| Crystal | Symmetry | System | Functional | Result |
|---|---|---|---|---|
| orthorhombic GaVO4 (gallium vanadium oxide) | Cmmm | - | DFT-PBE | orientationally averaged effective hole mass (harmonic average) 1.913 m0 |
| monoclinic HfY2GeO7 | Cm | - | DFT-PBEsol | conduction-band effective mass 0.47 m0 |
| 6H-SiC | P63mc | started as P63mc (form 1) | DFT-PBEsol | ΔE relative to R3m -0.17 meV per atom |
| hexagonal ScGaO3 (scandium gallium oxide) | P63/mmc | +1% biaxial strain in the (0001) plane | PET-OMat-S (machine-learned potential) | total energy per atom referenced to zero strain 1.920 meV per atom; average in-plane normal stress (+ tensile, − compressive) 2.642 GPa |